HfZr₂Ti₃N₆ (hafnium zirconium titanium nitride) in P3m1, oxygen replacing nitrogen (O_N) (site 2 of 6), dopant: O, 4.17% by DFT-PBE → density of states within about 0.4 eV of the Fermi level 0.380 states/eV per atom
GeGaSbTe₄, tin replacing germanium (Sn_Ge) in a sheet, sublattice concentration 1/4 by DFT-PBE → density of states within about 0.4 eV of the Fermi level 0.413 states/eV per atom
NiTe₂ (nickel telluride) in C2/m, biaxially strained by -0.75% in the (101̄0) plane by rev-vdW-DF2 → density of states within about 0.4 eV of the Fermi level 0.529 states/eV per atom
Hf₃Ge₂ (hafnium germanide) in P4/mbm, scandium replacing hafnium (Sc_Hf) (6-fold site), sublattice concentration 1/18 by DFT-r2SCAN → density of states within about 0.4 eV of the Fermi level 0.592 states/eV per atom
Ti₃Ta₂Si₃ (titanium tantalum silicide) in Ama2, antimony replacing silicon (Sb_Si) (site 3 of 3), sublattice concentration 1/12 by DFT-r2SCAN → density of states within about 0.4 eV of the Fermi level 0.701 states/eV per atom
ZrSe3 in P21/m, neutral Se interstitial, 32-atom cell by DFT-r2SCAN → density of states within about 0.4 eV of the Fermi level 0.126 states/eV per atom
Hf₅CN₄ in I4/m, neutral carbon-on-nitrogen antisite (C_N), 30-atom supercell by DFT (LDA) → density of states within about 0.4 eV of the Fermi level 0.246 states/eV per atom
K-Bi compound KBi₂ in Fd3̄m by DFT-PBE (remark: doubtful: the k-mesh, or the interpolation on it, may be too coarse) → density of states within about 0.4 eV of the Fermi level 0.309 states/eV per atom